First-principles data

## phosphorus on the silicon site near the interface of HfO2/SiO2 on Si0.75Ge0.25(001) strained to silicon, 2.1 Å into the Si0.75Ge0.25 from interface 1, the upper (001) face of Si0.75Ge0.25 against SiO2
TASK results
remark: one site in one model; shallow levels aren't counted; includes a wider rearrangement of the stack
thermodynamically stable charge state for EF at the Si0.75Ge0.25 valence band maximum: 1 e
lowest-energy charge state with the Fermi level at the Si0.75Ge0.25 CBM: 0.00 e

## Si dangling bond (backed by three Si) with B in place of the Si near the interface of SiO2 on Si0.75Ge0.25(001) strained to Si, 0.8 Å into the Si0.75Ge0.25 from interface 2
HISS results
remark: one site in one model; shallow levels aren't counted
thermodynamically stable charge state for EF at the Si0.75Ge0.25 valence band maximum: 0.00 e
lowest-energy charge state with the Fermi level at the Si0.75Ge0.25 CBM: -1 e